Q: What does optB88-vdW//rev-vdW-DF2 give for C5H5 adsorbed on Co(0001) (slab cell with a surface area of 0.85 nm²) (remark: not checked against measurements)?
A: The mean reaction energy per adsorbate for forming the adlayer from CH$_{4}$(g) and H$_{2}$(g), at 1.2 nm⁻² is 4.37 eV, the mean reaction energy per adsorbate for forming the adlayer from CH$_{4}$(g) and H$_{2}$(g), at 2.4 nm⁻² is 4.55 eV and the mean reaction energy per adsorbate for forming the adlayer from CH$_{4}$(g) and H$_{2}$(g), at 3.5 nm⁻² is 4.81 eV.

Q: What does HISS give for Y on Si's site in diamond cubic Si (space group Fd-3m) (net spin 0 μB at charge +1 and 1 μB at charge 0) (remark: one vibration describes it poorly; from an extrapolated curve; such barriers missed their lab check, and real ones can be far lower)?
A: The hole capture barrier E$_{b}$ (classical, CCD, initial charge state q = 0) is 0.01 eV.

Task: estimate the RPBE//rev-vdW-DF2 result for atomic C adsorbed on Ru/Si-terminated CsCl-type RuSi(110) (remark: the same calculation in rev-vdW-DF2 missed its lab check).
Answer: formation energy (reference species: CH$_{4}$(g), H$_{2}$(g)) 2.74 eV

Task: estimate the HSE06-D3(BJ)//r²SCAN+rVV10 result for the reaction Zn* + 2 F* + 2 SiBr4(g) → Zn vacancy + ZnBr2(g) + 2 SiFBr3(g) at a top Zn atom (originally bonded to 5 F) on ZnF2(110) (1.65 nm² cell) (remark: r2SCAN+rVV10 missed its lab check on which materials etch).
Answer: overall reaction energy per atom removed 0.95 eV

Task: estimate the ωB97M-V//ωB97X-D3(BJ) result for the gas-phase dissociation AlH2(vinyl) → AlH(vinyl) + H (remark: not checked against measurements).
Answer: bond dissociation energy D_0 3.69 eV

Task: estimate the PBE0-D3(BJ)//ωB97X-D3(BJ) result for gaseous MeCp (name: methylcyclopentadienyl radical) (remark: this method's mean absolute error is over its lab check's limit).
Answer: electron affinity (adiabatic) 1.55 eV

Task: estimate the DFT-LDA result for monoclinic Hf$_{0.5}$Zr$_{0.5}$O$_{2}$ (P21/c) alloyed with Ce at 6.25% of the metal sites (cell and ions relaxed to zero stress, single Hf$_{15}$Zr$_{15}$Ce$_{2}$O$_{64}$ SQS cell) (remark: not checked against measurements).
Answer: average high-frequency dielectric constant ε$_{∞}$ 5.29

Task: estimate the r²SCAN on r²SCAN+rVV10 geometries result for reacted AlHMe2 (split into CH4Al (on Ni and Si) and CH3 (on Si)) on bare NiSi(010), in the setting Pnma, whose b is the shortest axis (coverage 0.89 per nm²) (remark: the thin slab distorts; the surface is metastable, as it has a lower form; other products may be lower).
Answer: work function Φ of the adsorbate/substrate system 4.71 eV

Q: What does ωB97X-D3(BJ) give for gaseous MoO2Cl(NH2)⁻ (doublet, anion of: amidochlorodioxomolybdenum) (remark: a structure keeps a stray imaginary mode)?
A: The ZPVE is 0.859 eV and the highest harmonic frequency ω$_{max}$ is 3684 cm-1.

Task: estimate the r²SCAN+rVV10 with spin–orbit coupling result for substitutional Hf on the Te site in freestanding 2H-MoTe$_{2}$ monolayer (remark: the same atoms are lower as another defect; such values missed their lab check).
Answer: ε(0/-) − E$_{v}$ 1.15 eV, E$_{c}$ − ε(0/-) -0.11 eV and (0/-1) charge transition level relative to the vacuum level -3.80 eV

Q: What does r²SCAN+rVV10 give for single Bi atom on free-standing monolayer 1H-MoSe$_{2}$ with a single Mo vacancy (remark: not checked against measurements; assumes that the spin changes freely; leaving the opening costs more)?
A: The E$_{b}$ for penetration through the sheet, from the most stable site is 2.30 eV.

Task: estimate the ωB97M-V//ωB97X-D3(BJ) result for the ionizing electron–molecule collision e + Zn(NiPr$_{2}$) → NiPr$_{2}$ + Zn⁺ + 2e in the gas phase (remark: not checked against measurements).
Answer: 0 K thermochemical limit for the reaction 9.88 eV

Q: What does PBEsol ΔSCF on r²SCAN+rVV10 geometries give for a surface Hf atom (bonded to 6 O, and to N of the adsorbate; 1.6 Å below the adsorbate-free surface's top heavy atom) beside intact adsorbed (3-aminopropyl)triethoxysilane on HfO$_{2}$($\bar{1}$11) (monoclinic, hydroxylated, 2.3 terminal OH nm⁻² + 2.3 bridging OH nm⁻²) (adsorbed at an areal density of 0.76/nm²) (remark: its lab check passed, but had no case like this; partly dissociated, with a bond stretched by over 18%; a bond of the surface opens; less sure for a transition metal in a compound)?
A: The Hf 4f7/2 binding energy shift relative to the substrate peak is 0.07 eV.

Task: estimate the DFT (PBEsol) result for the point defect Hf$_{i}$ in zinc-blende SiGe (atomically ordered alloy, minimum-energy site along the migration pathway) (remark: not checked against measurements).
Answer: defect relaxation volume for q = 0 13.1 Å3

Q: What does transition-state theory on rev-vdW-DF2//r²SCAN+rVV10 give for the reaction MoO2Cl2 → MoO2Cl* + Cl* (dissociative adsorption) on bare Ge(100) with asymmetric dimers in a p(2×2) arrangement (in-plane supercell area 1.28 nm²) (remark: r2SCAN+rVV10 missed its lab check on barriers)?
A: The log₁₀ of the first-order rate constant for reaction from the adsorbed state, in s⁻¹, at 100 °C is 11.0, the log₁₀ of the first-order rate constant for reaction from the adsorbed state, in s⁻¹, at 200 °C is 11.4, the log₁₀ of the first-order rate constant for reaction from the adsorbed state, in s⁻¹, at 300 °C is 11.6 and the log₁₀ of the first-order rate constant for reaction from the adsorbed state, in s⁻¹, at 400 °C is 11.8.

Q: What does transition-state theory on HSE06-D3(BJ)//r²SCAN+rVV10 give for the reaction C4H10O3P* + H2O → BuPO3H2 + OH* at a full inhibitor layer of butylphosphonic acid (bound by BuPO3H2 + OH* → PC4H10O3* + H2O; 5.6 per nm²) on Cu$_{2}$O(100) with 5.6 bridging OH/nm² (model of native copper oxide) (supercell area 1.43 nm², p$_{gas}$ = 10 Pa) (remark: r2SCAN+rVV10 missed its lab check on layers' densities and losses; a higher saddle may lie on the way)?
A: The log10 of the site-normalized net reaction rate in s⁻¹ at 150 °C, with competing channels neglected is -14.4, the log10 of the site-normalized net reaction rate in s⁻¹ at 250 °C, with competing channels neglected is -11.5, the log10 of the site-normalized net reaction rate in s⁻¹ at 350 °C, with competing channels neglected is -9.5 and the log10 of the site-normalized net reaction rate in s⁻¹ at 450 °C, with competing channels neglected is -8.1.

Q: What does r2SCAN meta-GGA give for one extra H2O molecule (intact or dissociated into two OH groups) in amorphous In-Ga-Zn-O (In:Ga:Zn = 1:2:1) (mean over sites beside voids, Fermi level at the conduction band minimum, against water vapour) (remark: a learned potential made the glass; not checked against measurements, and a related check on crystals missed; without dispersion)?
A: The formation energy (charge 0, as two hydroxyls) is -1.27 eV and the formation energy (charge 0, as a whole molecule) is -0.73 eV.

Q: What does r2SCAN meta-GGA give for the Al$_{3}$Sc(111)/O-terminated α-quartz SiO$_{2}$(0001) coincidence interface with P substituted on Al sites (one solute atom per 0.87 nm², with SiO$_{2}$ strained 1.7% and 1.7% to fit a 3:4 surface-cell match at 30° rotation) (remark: not checked against measurements; an idealized interface, with no sites tried inside the SiO2; the partner has distorted; a lower structure may exist)?
A: The energy of the solute at its most stable segregation site minus that on a substitutional site in bulk Al$_{3}$Sc is -1.95 eV.

Q: What does optB88-vdW//rev-vdW-DF2 give for the reaction Ru(C2H5)Cp(CO)* → RuCp(CO)* + C2H5* on Ru(10-15) (remark: the same calculation in rev-vdW-DF2 missed its lab check; the barrier may be far too high, as the path may not begin at the reactant's lowest pose)?
A: The E$_{TS}$ − E$_{IS}$, with the adsorbed reactant as initial state is 0.63 eV.

Task: estimate the a mean-field microkinetic model on optB88-vdW//rev-vdW-DF2 (worse than guessing on published processes) result for thermal ALD of RuAl on Al-terminated RuAl(100) from Ru(dmbd)(CO)3, then Al(CH3CH(CH2)CH3)3 (doses: 10 Pa for 2 s then 100 Pa for 10 s, with 5 s purges, dmbd: 2,3-dimethylbutadiene) (remark: this model missed its lab check; growth from the precursor alone may be false; the model has no sink for the precursor's carbon, so any that stays limits growth; the cycles deposit an excess of the co-reactant's metal, with solid Al2O3 favoured; the co-reactant alone keeps depositing its own metal).
Answer: net number of Al atoms deposited per unit area per cycle at 200 °C 66 atoms/nm², net number of Ru atoms deposited per unit area per cycle at 200 °C 0.00 atoms/nm², net number of Al atoms deposited per unit area per cycle at 300 °C 4700 atoms/nm² and net number of Ru atoms deposited per unit area per cycle at 300 °C 0.00 atoms/nm²

Q: What does ωB97M-V/SMD//B3LYP-D4 give for the aqueous cleavage of the Ti-O bond of Ti(OH)3-OTi(OH)3 (a cluster model of TiO2) by H2O2 (keeping its O-O bond) (3 further explicit waters, etchant at 1 mol/L, a path on which the metal first binds the new group) (remark: this method missed its lab check; includes the metal's uptake of water; the metal may hold too few waters; forms with a further bridge, which can be much lower, were left out)?
A: The relative electronic energy of the pre-reactive complex (separated reactants set to zero) is -59.5 kJ/mol, the electronic energy of the first transition state (Ti-O bond formation) relative to the separated reactants is -53.9 kJ/mol, the electronic energy ΔE of intermediate 1 (bond unbroken, new ligand other than H₂O on the metal centre) with respect to the free reactants is -65.1 kJ/mol, the electronic energy of the second transition state (2 hydrogen transfers) with respect to the isolated reactants is -0.2 kJ/mol, the E$_{el}$(INT2) − E$_{el}$(separated reactants) with the bond intact and a new non-H2O ligand on the metal is -75.9 kJ/mol and the electronic energy of the third transition state relative to the separated reactants (Ti-O forms and H transfer) is -61.9 kJ/mol.

Task: estimate the r²SCAN+rVV10//rev-vdW-DF2 result for the CH$_{2}$NH/Pt(111) adsorption system (remark: the same calculation in rev-vdW-DF2 missed its lab check).
Answer: energy of adsorption (negative = exothermic) -1.91 eV and formation energy E$_{f}$ with respect to gaseous CH$_{4}$, NH$_{3}$ and H$_{2}$ 0.77 eV

Task: estimate the harmonic transition-state theory on optB88-vdW//rev-vdW-DF2 result for the transfer of one iodine atom from SiI$_{3}$* to the surface, leaving SiI$_{2}$*, on O-modified CoSi(100) (Co/Si-terminated, 7.7 preadsorbed O/nm²) (slab cell with a surface area of 1.17 nm²) (remark: the same calculation in rev-vdW-DF2 missed its lab check on clean surfaces' barriers; the surface itself rearranges; the layer rearranges into a lower form than its reference; the layer rearranges into a higher form than its reference, and a lower one may exist; the layer has a lower arrangement that the search missed; the saddle has no imaginary mode on a rigid slab; may be too fast, as any rise to the separated fragments isn't counted).
Answer: log10 of the reverse reaction rate per site in s⁻¹ at unit coverages and 300 °C 3.1

Q: What does r2SCAN meta-GGA give for the point defect La$_{B}$ in cubic boron arsenide?
A: The unpaired electron count at charge +1 is 1, the unpaired electron count at charge 0 is 0.0 and the local magnetic moment on the La atom in charge state +1, within its PAW sphere is 0.05 Bohr magnetons.

Q: What does DLPNO-CCSD(T)/CBS//B3LYP-D4 plus ωB97M-V/SMD solvation give for the aqueous-phase oxidation of SiF$_{3}$-SiH$_{3}$ (a model cluster for silicon) by HO$_{2}$⁻ at the Si-Si bond (3 addl. explicit H2O, 1 M etchant, alt. path (not lowest found), stepwise oxidation) (remark: this method missed its lab check)?
A: The ΔG‡ at 25 °C (maximum rise in G from the reactants or any prior minimum) is 77.2 kJ/mol.

Task: estimate the r2SCAN meta-GGA result for a Ga atom (bonded to 4 O; 3.60 Å from the defect) at interstitial H (charge -1; as H on metal; nearest metals Zn at 1.7 Å, In at 1.9 Å, Ga at 2.9 Å, Zn at 3.4 Å and Zn at 3.5 Å) in In-Ga-Zn oxide (amorphous, 1:1:2 metal atomic ratio) (remark: such values missed their lab check; a learned potential made the glass; usually not the lowest form at this charge; the sign means little, as η is near 1).
Answer: gallium-71 quadrupolar coupling C_Q 10.0 MHz and electric field gradient asymmetry parameter 0.98

Task: estimate the rev-vdW-DF2 result for C2H5 adsorbed on Al-terminated θ-CuAl2(001) precovered with 10.9 O per nm² (1.46 nm² cell) (remark: this method missed its lab check on clean surfaces; the surface itself rearranges; an adsorbed state may be short-lived; the layer has a lower arrangement that the search missed; may include a further rebuilding of the surface).
Answer: formation energy (reference species: CH$_{4}$(g), H$_{2}$(g)) 0.46 eV and change in E$_{ads}$ with respect to the pristine surface (positive = less strongly bound) -0.40 eV

Task: estimate the transition-state theory on RPBE with r²SCAN+rVV10's prefactor result for a single Pt adatom at a densely packed step edge of Mo(110) (remark: the same calculation in r2SCAN+rVV10 missed its lab check on barriers; the prefactor is assumed, and may be tenfold off).
Answer: exchange rate per path for step descent at 25 °C 0.00087 s⁻¹, exchange rate per path for step descent at 100 °C 0.93 s⁻¹, exchange rate per path for step descent at 250 °C 2600 s⁻¹ and exchange rate per path for step descent at 400 °C 210000 s⁻¹

Task: estimate the DD-r²SCAN result for the point defect V$_{N}$ in disilicon dinitride oxide (space group Cmc2$_{1}$, #36) (total magnetic moment 0 μB for q = +3 and 1 μB for q = +2) (remark: the same atoms are lower as another defect; one charge is never the lowest (negative U); one vibration describes it poorly; such values missed their lab check).
Answer: Huang-Rhys parameter for charge state +3, from the relaxed geometry of charge state +2 49, effective vibrational energy ħΩ of the charge +3 state along the +3/+2 configuration coordinate 42 meV, Huang-Rhys parameter for charge state +2, from the relaxed geometry of charge state +3 72, effective vibrational energy ħΩ of the charge +2 state along the +3/+2 configuration coordinate 38 meV and PL band width W(0 K) for electron capture by the +3 state 0.53 eV

Task: estimate the ωB97X-D3(BJ) result for the gas-phase protolysis Cu(iPr-amd) + CH3OH → Cu(CH3O) + HiPr-amd (HiPr-amd: N,N'-diisopropylacetamidine, iPr-amd: N,N'-diisopropylacetamidinate).
Answer: length of the first reactant's copper–nitrogen bond undergoing reaction 2.02 angstrom, Mayer bond order of the reacting Cu-N bond in the first reactant 0.97, Cu Hirshfeld charge (first reactant) 0.36 e, separation between the H and O atoms of the second reactant's reacting bond 0.96 angstrom and MBO(H–O) for the reacting bond in the second reactant 0.98

Task: estimate the r2SCAN meta-GGA result for an In atom (bonded to 5 O; 2.63 Å from the defect) at interstitial H (charge +1; as a hydroxyl; nearest metals In at 2.6 Å, In at 2.7 Å, Zn at 2.9 Å, In at 2.9 Å and In at 3.1 Å) in In-Ga-Zn oxide (amorphous, 3:1:1 metal atomic ratio) (remark: not checked against measurements; a learned potential made the glass; without the cell's charged background, about 0.2 eV higher per unit of positive charge; with the core hole its sign may differ).
Answer: In 1s BE shift (initial state only) vs. mean In BE of the defect-free film 0.11 eV and In 1s binding energy shift in the initial-state approximation, relative to the same atom without the defect 0.29 eV

Q: What does rev-vdW-DF2//r²SCAN+rVV10 give for atomic O adsorbed on β-Si$_{3}$N$_{4}$(10$\bar{1}$0) carrying NH$_{2}$ (4.5 per nm²) and NH (4.5 per nm²) (areal density of adsorbates: 0.76 nm⁻²) (remark: not checked against measurements; at best metastable, as a reacted form is lower in r2SCAN+rVV10; a bond of the surface opens)?
A: The adsorption energy, defined as E(adsorbate/surface) − E(surface) − E(free adsorbate) is -3.17 eV and the adsorption energy referenced to half a gas-phase O$_{2}$ molecule is -0.09 eV.